Ni2PdSn2 (P3m1) / PET-OMat-S (machine-learned potential) (remark: without LO-TO splitting) / highest phonon wavenumber at q = 0 (without LO–TO splitting): 260 cm^-1
tetragonal Rb2CdGeO4 (I-4, #82) / DFT (PBEsol) (remark: without LO-TO splitting) / highest phonon wavenumber at q = 0 (without LO–TO splitting): 727 cm^-1
CaGa2Sb (P4/mmm) / SevenNet-l3i5 (machine-learned potential) (remark: without LO-TO splitting) / highest phonon wavenumber at q = 0 (without LO–TO splitting): 155 cm^-1
Zr3Fe2Cu (P4/mmm) / SevenNet-l3i5 (machine-learned potential) (remark: without LO-TO splitting) / highest phonon wavenumber at q = 0 (without LO–TO splitting): 205 cm^-1
BaScAgTe3 (Cmcm) / PET-OMAD-S (machine-learned potential) (remark: without LO-TO splitting) / highest phonon wavenumber at q = 0 (without LO–TO splitting): 198 cm^-1
tetragonal Ba3Lu2Se6 (I4/mmm, #139) / MACE-MPA-0 (machine-learned potential) (remark: without LO-TO splitting) / highest phonon wavenumber at q = 0 (without LO–TO splitting): 221 cm^-1
BaLaTi2N5 (P4/mmm) / SevenNet-l3i5 (machine-learned potential) (remark: without LO-TO splitting) / highest phonon wavenumber at q = 0 (without LO–TO splitting): 731 cm^-1
Lu5BiTe4 (Immm) / PET-OMAD-S (machine-learned potential) (remark: doubtful: it relaxed to a cell whose proportions differ from the given one's by over 8%; without LO-TO splitting) / highest phonon wavenumber at q = 0 (without LO–TO splitting): 135 cm^-1
tetragonal NbZn2Co (P4/mmm, #123) / SevenNet-0 (machine-learned potential) (remark: without LO-TO splitting) / highest phonon wavenumber at q = 0 (without LO–TO splitting): 214 cm^-1
monoclinic ZnMoSe4 (P2/c, #13) / PET-OMAD-S (machine-learned potential) (remark: without LO-TO splitting) / highest phonon wavenumber at q = 0 (without LO–TO splitting): 267 cm^-1
monoclinic Cs3NaO8 (C2/m, #12) / DFT (PBEsol) (remark: without LO-TO splitting) / highest phonon wavenumber at q = 0 (without LO–TO splitting): 1208 cm^-1
monoclinic C14H20CuF12N2O2 (P2/c, #13) / SevenNet-l3i5+D3(BJ) (machine-learned potential) (remark: without LO-TO splitting) / highest phonon wavenumber at q = 0 (without LO–TO splitting): 3355 cm^-1
Y2TiCu6 (P6/mmm) / PET-OMat-S (machine-learned potential) (remark: without LO-TO splitting) / highest phonon wavenumber at q = 0 (without LO–TO splitting): 260 cm^-1
orthorhombic Hf3ZnO (Cmcm, #63) / DFT (PBEsol) (remark: without LO-TO splitting) / highest phonon wavenumber at q = 0 (without LO–TO splitting): 452 cm^-1
Sn2SiGeO8 (I-4m2) / DFT (PBEsol) (remark: without LO-TO splitting) / highest phonon wavenumber at q = 0 (without LO–TO splitting): 953 cm^-1
orthorhombic LaCoPb2 (Cmcm, #63) / PET-OMat-S (machine-learned potential) (remark: without LO-TO splitting) / highest phonon wavenumber at q = 0 (without LO–TO splitting): 222 cm^-1
tetragonal Pb4SnS3Se2 (I4/mmm, #139) / PET-MAD-S 1.6 (machine-learned potential) (remark: without LO-TO splitting) / highest phonon wavenumber at q = 0 (without LO–TO splitting): 222 cm^-1
orthorhombic Hf3Al5 (Pmmm, #47) / SevenNet-l3i5 (machine-learned potential) (remark: without LO-TO splitting) / highest phonon wavenumber at q = 0 (without LO–TO splitting): 316 cm^-1
MgTaNi2 (P4/mmm) / HSEsol (remark: without LO-TO splitting) / highest phonon wavenumber at q = 0 (without LO–TO splitting): 274 cm^-1
Cd2ZnS2Se (P3m1), at 6 GPa / Stillinger-Weber (force field) (remark: without LO-TO splitting) / highest phonon wavenumber at q = 0 (without LO–TO splitting): 456 cm^-1
hexagonal K2AgAuTe2 (P-6m2, #187) / MACE-MPA-0 (machine-learned potential) (remark: without LO-TO splitting) / highest phonon wavenumber at q = 0 (without LO–TO splitting): 144 cm^-1
trigonal Pt2PdCo3 (P3m1, #156) / SevenNet-l3i5 (machine-learned potential) (remark: without LO-TO splitting) / highest phonon wavenumber at q = 0 (without LO–TO splitting): 310 cm^-1
monoclinic WMo2S2Se4 (Cm, #8) / PET-OMAD-S+D3(BJ) (machine-learned potential) (remark: without LO-TO splitting) / highest phonon wavenumber at q = 0 (without LO–TO splitting): 416 cm^-1
monoclinic Ti2Nb2Cr6CoNi (P2/m, #10) / MACE-MPA-0 (machine-learned potential) (remark: without LO-TO splitting) / highest phonon wavenumber at q = 0 (without LO–TO splitting): 286 cm^-1